PdPtF6 (P21/c)
functional: r2SCAN
elastic constant (C11): 53.5 GPa
elastic constant (C12): 45.1 GPa
elastic constant (C13): 6.3 GPa
elastic constant (C22): 74.0 GPa
elastic constant (C23): 7.3 GPa
elastic constant (C33): 122 GPa

TiFeO₃ (Cmcm)
functional: r²SCAN+U
electrons per atom (filled shells, Fe 3d): 6.2
band centre from the valence band top (filled shells, Fe 3d): -3.41 eV
electrons per atom (filled shells, Ti 3d): 2.0
band centre from the valence band top (filled shells, Ti 3d): -4.63 eV
electrons per atom (filled shells, O 2p): 5.0
band centre from the valence band top (filled shells, O 2p): -4.15 eV

Co₄Mn₃Sb (I4/mmm)
functional: r2SCAN
magnetisation: 1.65 T
spin polarisation at Fermi level: 96 %

CdNaPO₄ (Pnma)
functional: r2SCAN
mean electron effective mass: 0.45 m_e

La2CoCuAu (Cmcm)
functional: r2SCAN
net magnetic moment: 0.21 μB/atom

In₂Ag₇Sr₃ (R3̄m)
functional: r2SCAN
field gradient Vzz (In): -5.09 ×10²¹ V/m²
field gradient's asymmetry (In): 0.00
quadrupole coupling size (In): 95.0 MHz
highest NQR line (In): 15.8 MHz

RbNbH2Cl8 (P-1)
functional: r²SCAN+rVV10
energy above hull: 27 meV/atom
cohesive energy: 3.30 eV/atom
density: 2.49 g/cm³

NaSr2InCl8 (P2/m)
functional: r²SCAN+rVV10
electron density of states mass: 0.98 m_e
effective density of conduction states at 300 K: 2.4e+19 per cm³
distance to the next conduction band: 2.31 eV
hole mass: 9.1 m_e
hole density of states mass: 8.5 m_e
effective density of valence states at 300 K: 6.3e+20 per cm³

bixbyite-type U₂N₃
functional: r2SCAN
wavelength (dip in reflectance): 700 nm
reflectance (dip in reflectance): 22 %

ZnY₆Si₂ (Immm)
functional: r2SCAN
electrons per atom (filled shells, Y 4d): 2.1
band centre from the Fermi level (filled shells, Y 4d): -1.50 eV
electrons per atom (filled shells, Zn 3d): 9.9
band centre from the Fermi level (filled shells, Zn 3d): -6.94 eV
electrons per atom (filled shells, Si 3p): 3.2
band centre from the Fermi level (filled shells, Si 3p): -2.56 eV

K2ThBr2Cl4 (I4/mmm)
functional: r²SCAN+rVV10 shifted to the HSE06 gap
refractive index at 589 nm (across c): 1.74
refractive index at 589 nm (along c): 1.77

SiAsCl (R3m)
functional: r²SCAN+rVV10 shifted to the HSE06 gap
refractive index at 589 nm (across c): 2.75
refractive index at 589 nm (along c): 2.29

ZnCaSrSi₃ (Fmmm)
functional: r2SCAN
formation energy: -0.49 eV/atom

AlInSr₂S₅ (Cmc2₁)
functional: r2SCAN
gap slope with pressure: 39.4 meV/GPa
calculated gap slope with log volume: -1.95 eV
calculated least direct gap slope with log volume: -1.95 eV
hydrostatic bulk modulus: 49.6 GPa

Zn₃Ni₂Y₂ (C2/m)
functional: r2SCAN
colour CIELAB (L*): 78
colour CIELAB (a*): 2
colour CIELAB (b*): 1
colour CIELAB (C*): 2

Co₅Sc₆ (Immm)
functional: r2SCAN
calculated band gap: 0.00 eV

C12H8N4S4Zn (C2/c)
functional: r²SCAN+rVV10
mean electron effective mass: 6.50 m_e

NbTaSe₄ (P6̄m2)
functional: r²SCAN+rVV10
volume: 22.3 Å³/atom

Y₄Te₃ (I4̄3d)
functional: HSE06
calculated band gap: 0.00 eV

NiIr2O6 (P321)
functional: r²SCAN+U
bulk modulus: 239 GPa

ReCsOF₆ (P2₁/c)
functional: r2SCAN
elastic constant (C46): 0.1 GPa

Sm₃Sb₅O₁₂ (I4̄3m)
functional: r²SCAN shifted to the HSE06 gap
onset of direct absorption at 10 per μm: 4.28 eV
direct absorption at 589 nm: 0.00 per μm
efficiency of an ideal solar cell 0.5 μm thick by direct absorption: 0.0 %

Zn₂Pd₄Zr₃ (C2/m)
functional: r2SCAN
interband ε2 (0.5 eV): 82
interband ε2 (0.75 eV): 51
interband ε2 (1 eV): 38
interband ε2 (1.25 eV): 29
interband ε2 (1.5 eV): 21
interband ε2 (2 eV): 15

ZrNiRhAu (Pmmm)
functional: r2SCAN
bulk modulus: 197 GPa